Simulation summary

formula & lab value & functional & energy of formation [eV/atom] \\
\hline
rutile HfO$_2$ & HfO2 (phase not stated): formation enthalpy -273.6 kcal/mol (298.15 K, combustion calorimetry) & DFT-PBE & -3.60 \\